Simulation summary

According to r²SCAN+rVV10, tetragonal Tl5IBr4 [I4/mmm] has an electron mass (in the ab plane) of 0.34 m_e and an electron mass (along c) of 0.57 m_e.
According to r2SCAN, monoclinic Rb2(AsF6)Br [C2/m] has an electron mass (along b) of 0.88 m_e, an electron mass (at 11° from the normal to the bc plane) of 0.96 m_e and an electron mass (at 11° from c) of 1.1 m_e.
According to r²SCAN+U+rVV10, rhombohedral Co3MnO8 [R-3m] has an electron mass (in the ab plane) of 5.1 m_e.
According to r²SCAN+rVV10, triclinic C10H16N2O8 [P-1] has an electron mass (at 18° from the normal to the bc plane) of 2.1 m_e and an electron mass (at 17° from b) of 6.1 m_e.
At the r²SCAN+rVV10 level, monoclinic RbKCuBr4 [P21/m] shows an electron mass (along b) of 0.72 m_e and an electron mass (at 5° from c) of 23 m_e.
At the r²SCAN+rVV10 level, monoclinic RaGa2Br8 [C2/m] shows an electron mass (at 7° from the normal to the bc plane) of 0.32 m_e, an electron mass (along b) of 0.40 m_e and an electron mass (at 7° from c) of 0.49 m_e.
According to r²SCAN+rVV10, monoclinic C13H23BrO [P21] has an electron mass (along a) of 0.68 m_e and an electron mass (along b) of 33 m_e.
At the r²SCAN+rVV10 level, triclinic C12H13B2N [P-1] shows an electron mass (at 15° from the normal to the ab plane) of 5.9 m_e, an electron mass (at 15° from a) of 9.7 m_e and an electron mass (at 15° from b) of 19 m_e.
According to r²SCAN+rVV10, Na3BaSr2As2P [Amm2] has an electron mass (along a) of 0.21 m_e, an electron mass (along c) of 0.79 m_e and an electron mass (along b) of 1.1 m_e.
At the r2SCAN level, monoclinic Ti(TeO3)2 [P21/c] shows an electron mass (at 3° from a) of 0.83 m_e, an electron mass (along b) of 1.0 m_e and an electron mass (at 3° from the normal to the ab plane) of 1.7 m_e.
According to r²SCAN+rVV10, monoclinic K2PuSnBr8 [P2/m] has an electron mass (along b) of 1.4 m_e, an electron mass (at 4° from [101]) of 11 m_e and an electron mass (at 9° from [10−1]) of 20 m_e.
At the r²SCAN+U level, triclinic NiGaO3 [P-1] shows an electron mass (at 29° from c) of 1.6 m_e, an electron mass (at 42° from a) of 2.7 m_e and an electron mass (at 29° from the normal to the ac plane) of 18 m_e.
At the r²SCAN+rVV10 level, tetragonal Ag2ZnSiTe4 [I-4] shows an electron mass (in the ab plane) of 0.15 m_e and an electron mass (along c) of 0.14 m_e.
At the r2SCAN level, orthorhombic BaAl4O7 [Pnma] shows an electron mass (along b) of 0.41 m_e, an electron mass (along a) of 0.43 m_e and an electron mass (along c) of 0.45 m_e.
According to r²SCAN+rVV10, SrAgBrCl2 [P21/m] has an electron mass (along b) of 0.35 m_e, an electron mass (at 18° from the normal to the ab plane) of 0.53 m_e and an electron mass (at 18° from a) of 0.67 m_e.
At the r²SCAN+U+rVV10 level, monoclinic K3Na3CrBr8 [C2/m] shows an electron mass (along b) of 2.5 m_e and an electron mass (along c) of 5.8 m_e.
At the r²SCAN+rVV10 level, C11H11N5O4 [P-1] shows an electron mass (along a) of 3.6 m_e.
According to r²SCAN+rVV10, monoclinic K6O2S [C2/m] has an electron mass (at 2° from a) of 0.44 m_e, an electron mass (along b) of 0.46 m_e and an electron mass (at 2° from the normal to the ab plane) of 0.49 m_e.
At the r²SCAN+rVV10 level, C14H10ClN3S [P-1] shows an electron mass (at 14° from c) of 7.9 m_e, an electron mass (at 9° from [1−10]) of 15 m_e and an electron mass (at 30° from the normal to the bc plane) of 21 m_e.
According to r²SCAN+rVV10, monoclinic C10H9BrO3 [P21] has an electron mass (normal to the bc plane) of 1.5 m_e, an electron mass (along b) of 1.5 m_e and an electron mass (along c) of 6.3 m_e.
At the r2SCAN level, orthorhombic CoPS [Pca21] shows an electron mass (along b) of 1.9 m_e, an electron mass (along a) of 2.5 m_e and an electron mass (along c) of 3.4 m_e.
According to r²SCAN+rVV10, monoclinic Cs3KBi2O5 [Cm] has an electron mass (at 18° from the normal to the bc plane) of 1.3 m_e, an electron mass (along b) of 2.2 m_e and an electron mass (at 18° from c) of 4.3 m_e.
According to r²SCAN+rVV10, rhombohedral Cd3In2Se3S3 [R3] has an electron mass (in the ab plane) of 0.22 m_e and an electron mass (along c) of 0.17 m_e.
According to r²SCAN+U+rVV10, monoclinic W2O2Te3Se4Cl8 [Cc] has an electron mass (along c) of 0.92 m_e, an electron mass (normal to the bc plane) of 12 m_e and an electron mass (along b) of 18 m_e.